DFT results

Task: estimate the HSE06+SOC result for AuGe2S2 [C2/m].
Answer: Seebeck coefficient S of the undoped material at room temperature 16 μV/K, Seebeck coefficient S of the undoped material at 600 K 22 μV/K and Seebeck coefficient S of the undoped material at 900 K 23 μV/K

Q: What does DFT (r2SCAN) give for Gd2Zr2O7 [C2/m]?
A: The vibrational Helmholtz energy A_vib at 50 K is 60 meV per atom, the vibrational Helmholtz energy A_vib at 100 K is 57 meV per atom, the vibrational Helmholtz energy A_vib at 200 K is 46 meV per atom, the vibrational Helmholtz energy A_vib at 298 K is 26 meV per atom, the vibrational Helmholtz energy A_vib at 600 K is -71 meV per atom and the vibrational Helmholtz energy A_vib at 1000 K is -257 meV per atom.

Task: estimate the r2SCAN+SOC result for BaSrMgAs₂ [Cmc2₁].
Answer: thermopower S (undoped, a direction, 600 K) -643 μV/K, thermopower S (undoped, a direction, 900 K) -472 μV/K, thermopower S (undoped, b direction, 600 K) -282 μV/K, thermopower S (undoped, b direction, 900 K) -176 μV/K, undoped thermopower at 600 K with ∇T along c 161 μV/K and undoped thermopower at 900 K with ∇T along c 66 μV/K

Task: estimate the PBEsol+SOC result for PdPt2Zn3 [P4/mmm].
Answer: median phonon energy weighted by contribution to the resistivity at 77 K 11 meV